DFT results

N12 run on monoclinic Cd4Zn2STe5 [#8], Se on the Te site (Se_Te) (site 1 of 5), 1 of 15 replaced (remark: doubtful: it includes the strain energy of another functional's geometry) finished: substitution energy E_sub = -0.4 eV
r2SCAN run on orthorhombic CuHgSI [#33] finished: computed bandgap = 0.9 eV
vdW-DF2 run on hexagonal TiCo6P4 [#187] finished: electronic DOS in a window of about ±0.4 eV centered on the Fermi energy = 0.830 states/eV per atom
HISS run on cubic Pd4Al(001) [#198], 13.2 Å thick film finished: computed bandgap = 0.0 eV